Q: What does DFT (PBEsol) give for Ta2CoAl3 [R-3m]?
A: The V/N is 14.4 Å³/atom.

Q: What does HSE06 hybrid DFT give for a neutral vacant N site (2-fold site) in HPN2 [P212121, #19] (32-atom cell)?
A: The calculated largest spacing between adjacent energy levels near the Fermi level is 1.958 eV, the calculated energy gap between occupied and unoccupied states is 1.601 eV, the total magnetization of the cell is 1 μ_B and the maximum site-projected spin moment is 0.131 μ_B.

Task: estimate the DFT (PBEsol) result for the (001) surface of Ca8PN4 [F-43m] (15.7 Å film).
Answer: nearest-neighbor distance averaged over all atoms 2.403 angstrom, geometric slab thickness excluding atomic radii 13.46 angstrom and closest atom–atom distance 2.335 angstrom

Task: estimate the r²SCAN+D3(BJ)-ATM result for a substitutional Li impurity at the Hg site in mercury selenide [P42/mnm, #136] (1 in 16).
Answer: substitution energy -1.09 eV

Q: What does r²SCAN+SOC give for the (101) surface plane of InLa3Mg2 [P4/mmm, #123] (14.8 Å film)?
A: The average DOS within approximately ±0.2 eV of the Fermi level is 1.027 states/eV per atom.

Q: What does DFT (PBEsol) give for the (110) surface plane of ZnCrZr2 [P4/mmm, #123] (6.9 Å film)?
A: The surface formation energy is 1.90 J/m².

Task: estimate the DFT (PBEsol) result for a neutral Y vacancy (14-fold site) in Y8Ru [P-62m] (27-atom cell).
Answer: average DOS within approximately ±0.4 eV of the Fermi level 1.271 states/eV per atom

Q: What does revM06 give for a neutral Te antisite on the Se site in MnCd4Se4Te [I-4, #82] (30-atom cell)?
A: The calculated largest spacing between adjacent energy levels near the Fermi level is 3.125 eV, the calculated energy gap between occupied and unoccupied states is 3.125 eV, the total magnetization of the cell is 15 μ_B and the maximum site-projected spin moment is 4.560 μ_B.